Calculated properties

r2SCAN+rVV10 run on stannite-type CdCu2SiTe4, (110) facet, half a layer of Cu termination above Te, from the bulk band edges finished: electron affinity χ = 4.3 eV
r2SCAN+rVV10 run on monoclinic gallium telluride (space group C2/m, monoclinic), (20-1) facet, Te termination above Te and Te, from the bulk band edges finished: electron affinity χ = 3.6 eV